First-principles data

formula  symmetry  method  result
Hg2In8SnSe3S13  R3m  hybrid DFT (HSE06)  computed minimum direct band gap 0.96 eV
NaLiCaSiTe4  P2_1/m  hybrid DFT (HSE06)  computed minimum direct band gap 1.70 eV; density ρ 4.10 g/cm3
Li2SrBr4  P-1  hybrid DFT (HSE06)  computed minimum direct band gap 5.76 eV
Cu2BeHfTe4  P-42m  hybrid DFT (HSE06)  computed minimum direct band gap 2.33 eV; computed band gap with SOC 1.90 eV; density ρ 6.29 g/cm3; energy relative to the most stable decomposition products 62 meV per atom
BaLaInHfO6  Pc  hybrid DFT (HSE06)  computed minimum direct band gap 5.97 eV
Mg4As2Te  P6_3/mmc  hybrid DFT (HSE06)  computed minimum direct band gap 1.98 eV
K2SbOF5  P4nc  hybrid DFT (HSE06)  computed minimum direct band gap 5.27 eV; computed band gap with SOC 5.26 eV
La2MgTe3Se  Pnma  hybrid DFT (HSE06)  computed minimum direct band gap 2.57 eV; density ρ 4.82 g/cm3
Ga2GeSiSe2  R3m  hybrid DFT (HSE06)  computed minimum direct band gap 1.40 eV; computed band gap with SOC 1.33 eV
Ag10AuTc(PO4)4  I-4  hybrid DFT (HSE06)  computed minimum direct band gap 1.74 eV
MgHg3SeS3  Pmm2  r2SCAN+rVV10  computed minimum direct band gap 0.33 eV
Cs2SiP2  Ibam  hybrid DFT (HSE06)  computed minimum direct band gap 2.36 eV